Calculated properties

Calculations on Te substituting for Sb in BaMg2Sb2 (space group C2/c) (1 in 16) with r2SCAN yield a largest spin moment on one atom of 0.021 μB.